## LiInSe2(10-10) [R-3m], 9.0 Å film
mBEEF results
work function: 5.66 eV

## Ag3Al7(110) [C2/m], 5.8 Å film
HSEsol results
work function: 4.14 eV

## Pr2Pt2In(100) [P4/mbm], 3.9 Å film
PBEsol results
work function: 2.36 eV

## α-ZrSi [Pnma], (110) surface, 8.3 Å film
r2SCAN results
work function: 3.93 eV

## Sr2Ag(110) [C2/m], 12.0 Å film
r2SCAN results
work function: 2.50 eV

## Hf2Nb3TiC6 [C2/m], (100) surface, 14.3 Å film
r2SCAN results
work function: 3.50 eV

## MnFe3Co, slab model of the (010) surface, about 8 Å thick (on the ordered crystal's own axes), with Pd for the outermost Mn
r2SCAN results
work function: 4.86 eV

## TiNbWAl [P4mm], (110) surface, 6.9 Å film
PBEsol results
work function: 4.71 eV

## SrScSn [P4/nmm], (100) surface, 7.2 Å film
r2SCAN+SOC results
work function: 3.17 eV

## ZrNiCuAl(11-20) [P-6m2], 4.1 Å film
PBEsol results
work function: 4.38 eV

## Co2PtNi3Al6, slab model of the (100) surface, about 12 Å thick ({102} on the underlying tetragonal axes)
HSE06 results
remark: doubtful
work function: 4.72 eV

## Mg4Cu2Zn(0001) [R-3m], 14.1 Å film
LDA results
work function: 3.52 eV